Simulation summary

formula, system, theory, remark, height above the topmost non-hydrogen atom of the adsorbate-free surface [angstrom]
bare Cu(111), "Cl atom (bonded to Al; Cl-Al 2.08 Å) of intact adsorbed Al2Cl6, coverage 1.14 per nm²", r²SCAN+rVV10, "partly dissociated, with a bond stretched by over 18%; at best metastable, as a reacted form is lower", 5.6